DFT results

formula & system & method & remark & result \\
\hline
an N vacancy with added O near the interface of SiO2 on GaN(1-100) & 0.5 Å into the GaN from interface 1 & DFT-HSE06 & one site in one model; the defect moves or rebonds away from this site; includes a wider rearrangement of the stack; not checked against measurements & passivation reaction energy (negative if exothermic) exchanging atoms with O2 molecules (Fermi level at mid-gap of GaN) -4.35 eV; passivation reaction energy (negative if exothermic) from H2O, releasing H2 (Fermi level at mid-gap of GaN) -1.73 eV \\
(V_N + O) near the interface of GaN(0001) with overlying Al$_2$O$_3$ & d = 0.9 Å into GaN, interface 2: N-polar GaN(000$\bar{1}$)/Al$_2$O$_3$ & DFT-r2SCAN & one site in one model; not checked against measurements & passivation reaction energy (negative if exothermic) exchanging atoms with O2 molecules (Fermi level at mid-gap of GaN) -5.08 eV; passivation reaction energy (negative if exothermic) from H2O, releasing H2 (Fermi level at mid-gap of GaN) -2.59 eV \\
a Si dangling bond (backed by three Si) with added O near the interface of HfSiO4 on Si(001) & 0.6 Å into the Si from interface 2, the lower (001) face of Si against HfSiO4 & HISS & one site in one model; the site was built around H, so may be tight; a lower structure may be missing; the passivant also bonds to other atoms; includes a wider rearrangement of the stack; not checked against measurements & passivation reaction energy (negative if exothermic) exchanging atoms with O2 molecules (Fermi level at mid-gap of Si) -2.82 eV; passivation reaction energy (negative if exothermic) from H2O, releasing H2 (Fermi level at mid-gap of Si) -0.07 eV \\
N vacancy with added O near the SiO$_2$/Si$_3$N$_4$ interface & 1.1 Å into the a-SiO$_2$ from interface 1 & DFT-HSE06 & one site in one model; the defect moves or rebonds away from this site; its rebonding leaves an atom further out short of a bond; not checked against measurements & passivation reaction energy (negative if exothermic) exchanging atoms with O2 molecules (Fermi level at mid-gap of amorphous Si3N4) -3.83 eV; passivation reaction energy (negative if exothermic) from H2O, releasing H2 (Fermi level at mid-gap of amorphous Si3N4) -1.21 eV \\